Computed values

isolated Co adatom on Zn(0001) by r2SCAN+rVV10 (remark: functionals disagree on its spin) → minimum adatom–Zn distance at the TS of the lowest-barrier hop 2.40 Å, height h at the TS of the most favorable hop, above the top atom of the clean surface 1.75 Å, Bader charge at the transition state of the lowest-barrier hop 0.01 e, adatom local spin magnetic moment, magnitude, by Hirshfeld analysis at the saddle of the minimum-barrier hop 2.22 μ_B